Rh vacancy in Rh2Si in Pnma (the 4c Rh site whose nearest neighbor is Si at 2.47 Å) was studied in RPBE + dilute-defect thermodynamics (remark: not checked against measurements), where its effective E_f of the defect in stoichiometric material at low T equals 1.34 eV.

V_Li in cubic intermetallic Al3Li in Pm-3m, cubic was studied in RPBE + dilute-defect thermodynamics (remark: not checked against measurements; defects are too plentiful for the dilute model), where its effective E_f of the defect in stoichiometric material at low T equals 0.56 eV.

Calcium displaced off-center from the silicon lattice site in rhombohedral CaSi2 (calcium disilicide) in R-3m, rhombohedral (Si site, Wyckoff 6c, nearest neighbor Si, dNN = 2.38 Å) was studied in r2SCAN + dilute-defect thermodynamics (remark: not checked against measurements; a host atom left its site as it relaxed), where its effective E_f of the defect in stoichiometric material at low T equals 4.14 eV.

Ni vacancy in NiAl in Pm-3m was studied in PBEsol + dilute-defect thermodynamics (remark: not checked against measurements), where its effective E_f of the defect in stoichiometric material at low T equals 0.66 eV.

Within RPBE + dilute-defect thermodynamics, Al_Nb in tetragonal Al3Nb (niobium trialuminide) in I4/mmm, tetragonal (Al3Ti-type structure) (remark: not checked against measurements) is found to have an effective E_f of the defect in stoichiometric material at low T of 2.51 eV.

Within r2SCAN + dilute-defect thermodynamics, Ca_i in cubic intermetallic Al2Ca in Fd-3m, cubic (displacing one Al atom from its lattice site) (remark: not checked against measurements) is found to have an effective E_f of the defect in stoichiometric material at low T of 4.51 eV.

Within RPBE + dilute-defect thermodynamics, Al on Lu's site in Al3Lu in Pm-3m (remark: not checked against measurements) is found to have an effective E_f of the defect in stoichiometric material at low T of 1.36 eV.

Within PBEsol + dilute-defect thermodynamics, v_Al in hexagonal intermetallic Al5W in P6322, hexagonal (6g Wyckoff site of Al) (remark: not checked against measurements) is found to have an effective E_f of the defect in stoichiometric material at low T of 1.54 eV.

V_Ni in cubic Ni3Si (trinickel silicide) in Pm-3m, cubic was studied in PBEsol + dilute-defect thermodynamics (remark: not checked against measurements), where its effective E_f of the defect in stoichiometric material at low T equals 1.58 eV.

Al_Au in monoclinic intermetallic AuAl in P21/m, monoclinic (the 2e Au site whose nearest neighbor is Al at 2.59 Å, cell with β = 92°) was studied in RPBE + dilute-defect thermodynamics (remark: not checked against measurements), where its effective E_f of the defect in stoichiometric material at low T equals 0.71 eV.

V_Zr in tetragonal Zr2Si (dizirconium silicide) in I4/mcm, tetragonal was studied in PBEsol + dilute-defect thermodynamics (remark: not checked against measurements; it's magnetic in only some functionals), where its effective E_f of the defect in stoichiometric material at low T equals 3.87 eV.

Within r2SCAN + dilute-defect thermodynamics, Si_i in orthorhombic PdSi (palladium monosilicide) in Pnma, orthorhombic (displacing one Pd atom from its lattice site) (remark: not checked against measurements) is found to have an effective E_f of the defect in stoichiometric material at low T of 2.50 eV.